formula, symmetry, functional, remark, ω_max(Γ) [1/cm]
YRu4P2, "P4_2/mnm, no. 136", DFT (PBEsol), without LO-TO splitting, 391
Ir5CuAl4, "P4/mmm, no. 123", DFT (PBEsol), without LO-TO splitting, 451
half-Heusler ZrPdGe, "F-43m, no. 216", MACE-MPA-0+D3(BJ) (machine-learned potential), without LO-TO splitting, 216
Ti6Ni7, "R-3m, no. 166", MEAM (force field), without LO-TO splitting, 349
SrRu2SiP, "I4mm, no. 107", DFT (PBEsol), without LO-TO splitting, 387
CsRbAuP, Ama2, PET-MAD-S 1.6 (machine-learned potential), without LO-TO splitting, 285
Sc2InSe, "R-3m, no. 166", SevenNet-0 (machine-learned potential), doubtful: it relaxed to a cell whose proportions differ from the given one's by over 8%; without LO-TO splitting, 256
ordered In0.5Al0.5S, "Ima2, no. 46", PET-MAD-S 1.6 (machine-learned potential), without LO-TO splitting, 475
PoBiBr, "P3m1, no. 156", PET-MAD-S 1.6+D3(BJ) (machine-learned potential), without LO-TO splitting, 142
Hf2Sn3Se10, C2/m, r2SCAN+D3(BJ), without LO-TO splitting, 241
ScZrZn2, "Fm-3m, no. 225", DFT (LDA), without LO-TO splitting, 238
Ti6RuCu5, Cmm2, DFT (PBEsol), without LO-TO splitting, 303